compound & system & theory & Voronoi spin population of the atom [electrons] & atomic s spin population ρ_s (PAW sphere) [electrons] & p-orbital spin population in the atom's PAW sphere [electrons] & d-orbital spin population in the atom's PAW sphere [electrons] & f-orbital spin population in the atom's PAW sphere [electrons] \\
\hline
sapphire (Al₂O₃) & Y-for-Al substitution next to a Zr-for-Al substitution, charge -1, spin 1, about C1 symmetry, nucleus: Y with 6 O at 2.10 to 2.30 Å, part of the defect, 2.7 Å from the atom with the most spin & HSE06 & 0.313 & 0.010 & 0.056 & 0.333 & 0.024 \\